We ran transition-state theory on HSE06-D3(BJ)//r2SCAN+rVV10 with a CCSD(T) cluster correction on the etch step (*O)Si(CH3)3 + H2O(g) → *OH + Si(CH3)3(OH)(g) (H2O breaking the last Si-O back bond) on α-cristobalite SiO2(101) with 4.9 single silanols per nm² (1.63 nm² cell) (remark: r2SCAN+rVV10 missed its lab check on barriers) and found that its log₁₀[r(1 Torr, 25 °C)/s⁻¹] for reaction from the gas phase (r per free site) is -20.6, its log₁₀[r(1 Torr, 250 °C)/s⁻¹] for reaction from the gas phase (r per free site) is -11.3, its log₁₀[r(1 Torr, 600 °C)/s⁻¹] for reaction from the gas phase (r per free site) is -6.3, its log10 of the forward rate constant (s⁻¹) at 25 °C, starting from the adsorbed reactant is -18.1, its log10 of the forward rate constant (s⁻¹) at 250 °C, starting from the adsorbed reactant is -5.1 and its log10 of the forward rate constant (s⁻¹) at 600 °C, starting from the adsorbed reactant is 1.8.